the gas-phase protolysis MgCp2 + HI → MgCpI + CpH | transition-state theory with Eckart tunneling on ωB97M-V//ωB97X-D3(BJ) (remark: this method missed its lab check on rates) | log10 of the rate constant in cm³ molecule⁻¹ s⁻¹ (100 °C, high-pressure limit): -18.1 | log10 of the rate constant in cm³ molecule⁻¹ s⁻¹ (200 °C, high-pressure limit): -17.0 | log10 of the rate constant in cm³ molecule⁻¹ s⁻¹ (300 °C, high-pressure limit): -16.2 | log10 of the rate constant in cm³ molecule⁻¹ s⁻¹ (400 °C, high-pressure limit): -15.7
gas-phase insertion Ti(N(CH3)2)2Cl2 + SiF2 → Ti(N(CH3)2)2(SiClF2)Cl | transition-state theory with Eckart tunneling on PBE0-D3(BJ)//ωB97X-D3(BJ) (remark: the same calculation in ωB97M-V missed its lab check on rates; a lower saddle may exist; overstated, as the saddle lies below the reactants; may be far slower at low pressure) | log10 of the rate constant in cm³ molecule⁻¹ s⁻¹ (100 °C, high-pressure limit): -11.1 | log10 of the rate constant in cm³ molecule⁻¹ s⁻¹ (200 °C, high-pressure limit): -12.0 | log10 of the rate constant in cm³ molecule⁻¹ s⁻¹ (300 °C, high-pressure limit): -12.6 | log10 of the rate constant in cm³ molecule⁻¹ s⁻¹ (400 °C, high-pressure limit): -12.9